Computed values

unsupported 6-cation-layer (100) slab cleaved from ferroelectric o-HfO$_2$ (Pca21), polar axis c, 1×2 cell, bare, doped with 1 Ti for Hf per 51 Å² cell, dopants in the second cation layer / r2SCAN on r2SCAN+rVV10 geometries (remark: not checked against measurements) / dissolution energy of rutile TiO$_2$ with displaced host cations forming monoclinic HfO$_2$ -0.033 eV per Ti / doping-induced shift of the dopant-side vacuum level relative to the far-side vacuum level -0.01 eV